Calculated properties

Crystal & System & Method & Remark & Result \\
\hline
conversion of adsorbed Rh(PF3)2 and adsorbed AlH3Cl into adsorbed RhH(PF3)2 and adsorbed AlH2Cl on Al/Rh-terminated RhAl(110) & - & r2SCAN+rVV10//rev-vdW-DF2 & this method puts whole depositions too far uphill & ΔE_rxn (species adsorbed separately) -0.33 eV \\
reaction Rh(MeCp)(chd)* → Rh(MeCp)* + chd* on Rh(211) & chd: 1,3-cyclohexadiene & RPBE//rev-vdW-DF2 & this method puts whole depositions too far uphill & ΔE_rxn (species adsorbed separately) -2.58 eV \\
a-HfO2 (6.7 OH/nm²) & reaction O-H* + HfCpCl3 → O-HfCl3* + CpH (HfCpCl3 = trichloro(cyclopentadienyl)hafnium) at a full inhibitor layer of bis(dimethylamino)dimethylsilane (bound by SiMe2(NMe2)2 + H* → SiC4H12N* + C2H7N; 1.7 per nm²), less one molecule per cell,, simulation cell cross-section 1.19 nm² & optB88-vdW//r2SCAN+rVV10 & not checked against measurements; includes a rearrangement of the surface; one patch of a glass that a learned potential made; other bonds change too & E(adsorbed products) − E(separated reactants) -1.66 eV \\
Mo(110) with 0.9 Br per nm² on its terrace & etch step *MoBr2 + *Br → MoBr3(g) (the Mo is an adatom, and takes Br from the terrace), 1.12 nm² cell & RPBE//r2SCAN+rVV10 & not checked against measurements; other bonds change too & reaction energy to the adsorbed products, before desorption 0.58 eV \\